Calculated properties

crystal, symmetry, system, theory, remark, result
RuNi, C2/m, -, PBE, doubtful: it includes the strain energy of another functional's geometry, formation energy 0.15 eV/atom
GaAl2InO6, R3, "Vac_Ga^×, 40-atom supercell, referenced to the pure elements", PBE, -, formation energy 8.65 eV